r2SCAN on HSE06 geometries predicts that Sb substituting for N (Sb_N) in wurtzite aluminum nitride (charge +3, spin 3/2, about C3v symmetry, nucleus: Al with 3 N at 1.82 to 1.83 Å and 1 Sb at 2.55 Å, 2.55 Å from the atom with the most spin, mean of 3 alike) (remark: the ground state is unsure; the isotropic part lacks core polarization) has an a_iso(²⁷Al) of -4.46 MHz and a ²⁷Al dipolar hyperfine coupling b (A_∥ = a_iso + 2b) of 3.97 MHz.
PBEsol on HSE06 geometries gives Mo substituting for Al (Mo_Al) in alpha-alumina [R3̄c, no. 167] (charge +1, spin 1, about C1 symmetry, nucleus: Al with 6 O at 1.82 to 2.01 Å, 2.87 Å from the atom with the most spin) (remark: the isotropic part lacks core polarization) an a_iso(²⁷Al) of 8.16 MHz and a ²⁷Al dipolar hyperfine coupling b (A_∥ = a_iso + 2b) of 0.83 MHz.